Simulation summary

Sc$_4$Sb$_2$SiP (P-3m1) / BEEF-vdW / V/N 22 A^3/atom
MnNiSb2 (P-3m1) / PBEsol (remark: not the ground state) / C12 64.93 GPa / C13 83.51 GPa / C33 151.3 GPa / C44 75.52 GPa / largest atomic spin magnetic moment 2.774 μ_B / Voigt-Reuss-Hill Poisson ratio ν$_{VRH}$ 0.295
KInS$_2$ (potassium indium sulfide) (Pna2$_1$) / PBEsol / threshold energy for strong absorption (10 per micrometer) 2.958 eV / reflectivity at 589 nm 20.10 % / refractive index n (λ = 589 nm) 2.625 / k (589 nm) 0.022 / refractive index n (λ = 193 nm) 1.638 / k (193 nm) 1.725
Cd3BeS2Te2 (Pm), +0.75% biaxial strain in the (001) plane / r2SCAN / V/N 27 A^3/atom